Computed values

Calculations on BaPaTaO6 (P-31c) with r2SCAN yield an energy above hull (E$_{hull}$) of 56 meV atom⁻¹, an E$_{coh}$ per atom of 7.19 eV/atom, a density of 6.94 g/cc and a spin-orbit-corrected formation energy per atom of -3.493 eV/atom.
Calculations on BiCuS$_{2}$ (Pm, No. 6) with r2SCAN yield a nearest-neighbour bond length d(Cu–S) of 2.28 Å and a nearest-neighbour bond length d(Bi–S) of 2.58 Å.
With r2SCAN+rVV10, we obtain for KBi(C2O4)2·5H2O (Fdd2) a band gap pressure coefficient of -126 meV/GPa, a calculated volume deformation potential of the band gap a$_{V}$ of 4.87 eV, a calculated logarithmic volume derivative of the minimum direct bandgap of 4.87 eV and a bulk modulus (K) of 38.8 GPa.
Calculations on PaCm$_{4}$O$_{10}$ (I4/mmm, No. 139) with r2SCAN yield a nearest-neighbour bond length d(Pa–O) of 2.30 Å and a minimum Cm–O interatomic distance of 2.31 Å.